Calculated properties

MACE-MPA-0 (machine-learned potential) predicts that silicon(IV) oxide (P212121) (-0.5% (001) biaxial strain) has a strain energy per atom of 0.116 meV atom⁻¹ and an average in-plane stress (tensile positive) of -0.248 GPa. BEEF-vdW predicts that In3AgNiRh (Amm2) (-1% (001) biaxial strain) (remark: doubtful) has a strain energy per atom of 1.812 meV atom⁻¹. SevenNet-l3i5+D3(BJ) (machine-learned potential) predicts that Sn3TiS8 (P3m1) (+1% uniaxial strain parallel to [1-100]) has a strain energy per atom of 0.721 meV atom⁻¹ and a uniaxial stress (tension positive) of 1.058 GPa. PBEsol gives monoclinic silver antimony disulfide (C2/c) (+1.2% (100) biaxial strain) a strain energy per atom of 0.813 meV atom⁻¹ and an average in-plane stress (tensile positive) of 0.513 GPa. PET-OMat-S (machine-learned potential) predicts that Zr3AlC (Pm-3m) (+1% biaxial strain in the (001) plane, other dimensions held) has a strain energy per atom of 3.555 meV atom⁻¹ and an average in-plane stress (tensile positive) of 3.017 GPa. MEAM (force field) predicts that Co8Pt (I4/mmm) (+1% uniaxial strain along [110], other dimensions held) has a strain energy per atom of 1.029 meV atom⁻¹ and a uniaxial stress (tension positive) of 2.786 GPa. MACE-MPA-0 (machine-learned potential) predicts that yttrium hypocarbide electride (R-3m) (strained +5.4% in shear between [0001] and [11-20]) has a strain energy per atom of 1.747 meV atom⁻¹ and a shear stress σs of 0.518 GPa. PET-OMat-S (machine-learned potential) gives Ti3Co5Al2 (P4/mmm) (+1.2% biaxial strain in the (001) plane) a strain energy per atom of 2.808 meV atom⁻¹ and an average in-plane stress (tensile positive) of 2.936 GPa. PBEsol gives willemite-II trisilicon tetranitride ((001) in-plane biaxial strain of +1.5%, no out-of-plane cell relaxation) a strain energy per atom of 7.397 meV atom⁻¹ and an average in-plane stress (tensile positive) of 8.261 GPa. PET-OMAD-S (machine-learned potential) gives InRh6Ir (P4/mmm) (-1.5% uniaxial strain parallel to [001]) a strain energy per atom of 2.659 meV atom⁻¹ and a uniaxial stress (tension positive) of -3.965 GPa. r2SCAN+D3(BJ) gives C14H12Cl6Si2 (P-1) (+1% (001) biaxial strain) a strain energy per atom of 0.075 meV atom⁻¹ and an average in-plane stress (tensile positive) of 0.171 GPa. Buckingham (force field) gives titanium(IV) oxide(B) (C2/m) (strained +2.25% in shear between [001] and [010]) a strain energy per atom of 0.673 meV atom⁻¹ and a shear stress σs of 0.806 GPa. PET-MAD-S 1.6 (machine-learned potential) predicts that Ag3NO3Se (R3c) (+0.5% uniaxial strain along [1-100]) has a strain energy per atom of 0.007 meV atom⁻¹ and a uniaxial stress (tension positive) of 0.075 GPa. r²SCAN predicts that Mn3P (I-4) (-1.6% uniaxial strain along [001]) (remark: doubtful) has a strain energy per atom of 2.305 meV atom⁻¹ and a uniaxial stress (tension positive) of -3.616 GPa. MACE-MPA-0 (machine-learned potential) gives CsCl-type AlPd (+0.5% uniaxial strain parallel to [111]) a strain energy per atom of 0.215 meV atom⁻¹ and a uniaxial stress (tension positive) of 0.953 GPa. r2SCAN+D3(BJ) gives HfZrSeO5 (Pm) (-0.5% uniaxial strain along [010]) a strain energy per atom of 0.325 meV atom⁻¹ and a uniaxial stress (tension positive) of -1.461 GPa. MACE-MPA-0+D3(BJ) (machine-learned potential) predicts that Zr2Hf2Se7Te (Pm) (+1.5% uniaxial strain parallel to [100]) has a strain energy per atom of 1.728 meV atom⁻¹ and a uniaxial stress (tension positive) of 1.465 GPa. MACE-MPA-0 (machine-learned potential) predicts that CdBa2N2 (I4/mmm) (ε = +1% along [110], all other strain components zero) has a strain energy per atom of 0.456 meV atom⁻¹ and a uniaxial stress (tension positive) of 0.589 GPa. rMS-RPBEl gives Ga4AlNP4 (R3m) ((0001) in-plane biaxial strain of -4.5%, no out-of-plane cell relaxation) a strain energy per atom of 56.65 meV atom⁻¹ and an average in-plane stress (tensile positive) of -11.77 GPa. CHGNet 0.3.0+D3(BJ) (machine-learned potential) gives Nb2GaScO8 (P-1) (+3% (010) biaxial strain) a strain energy per atom of 16.26 meV atom⁻¹ and an average in-plane stress (tensile positive) of 7.497 GPa. r²SCAN predicts that copper selenophosphate (Pmn21) (+2% uniaxial strain parallel to [100]) has a strain energy per atom of 1.834 meV atom⁻¹ and a uniaxial stress (tension positive) of 1.533 GPa. PET-OMAD-S (machine-learned potential) predicts that IrSr6O (P-31m) (ε = +1.6% along [0001], all other strain components zero) has a strain energy per atom of 1.829 meV atom⁻¹ and a uniaxial stress (tension positive) of 0.929 GPa. PET-MAD-S 1.6+D3(BJ) (machine-learned potential) predicts that In3Ru (P42/mnm) (-0.75% (110) biaxial strain) has a strain energy per atom of 1.472 meV atom⁻¹ and an average in-plane stress (tensile positive) of -1.458 GPa. PBEsol predicts that BiScS3 (R3c) ((0001) in-plane biaxial strain of +2%, no out-of-plane cell relaxation) has a strain energy per atom of 8.582 meV atom⁻¹ and an average in-plane stress (tensile positive) of 2.889 GPa.